At the r2SCAN+rVV10 level, Cs2Er2US6 [C2/m] shows an abs(m<sub>s</sub>) on U (SOC, no 4f moments) of 1.80 μ_B.